Calculations on an O atom (bonded to 1 In, 1 Ga and 2 Zn; 3.74 Å from the defect) at interstitial H (charge +1; as a hydroxyl; nearest metals Zn at 2.5 Å, In at 2.6 Å, Ga at 2.9 Å, Zn at 2.9 Å and Zn at 3.1 Å) in amorphous InGaZnO4 generated with a cooling rate of 3 K/ps with r2SCAN (remark: such values missed their lab check; a learned potential made the glass; includes a lasting rearrangement of the glass) yield a quadrupole coupling C_Q of ¹⁷O of -1.69 MHz and a field-gradient asymmetry η of 0.83. With r2SCAN ΔSCF on r2SCAN+rVV10 geometries, we obtain for an N atom (in a molecule with no bond to the surface; bonded to 2 C and Zr; one of 4 alike) of intact adsorbed Zr(NMe2)4 on amorphous SiO2 with 4.1 Si-CH3 groups/nm² (adsorbate coverage of 0.69 per nm²) (remark: not checked against measurements; one small patch, and a learned potential made the glass) a core-level N 1s binding-energy shift (relative to N bonded to 2 C and Zr in gaseous Zr(NMe2)4) of -0.67 eV, an initial-state part of the N 1s shift (relative to N bonded to 2 C and Zr in gaseous Zr(NMe2)4) of -0.12 eV and a final-state (screening) part of the N 1s shift (relative to N bonded to 2 C and Zr in gaseous Zr(NMe2)4) of -0.55 eV. With rev-vdW-DF2, we obtain for CH3N on Ru(10-11) (remark: this method missed its lab check) a formation energy (against CH4(g), NH3(g) and H2(g)) of -0.32 eV. With r2SCAN+rVV10, we obtain for a substrate-free HfO2 film 5 cation layers thick, cut parallel to the (100) plane of the antipolar Pbca crystal (indexing cell: 10.0 × 5.2 × 5.0 Å, adsorbates: none) (remark: not checked against measurements; the k-mesh can miss a band edge) an electron affinity (from the bulk band edge, face with the higher vacuum level) of 3.05 eV and an electron affinity (from the bulk band edge, face with the lower vacuum level) of 2.81 eV. Calculations on Re at the Σ7 (321)[-111] symmetric tilt grain boundary in bcc Mo (one solute atom per 0.93 nm²) with r2SCAN (remark: only its sign was checked against measurements) yield a Rice-Wang change in the work of separation per solute atom (negative if embrittling) (solute at its most stable site on either fracture surface) of 0.25 eV and a change in the work of separation per area (solute at its most stable site on either fracture surface) of 0.04 J/m².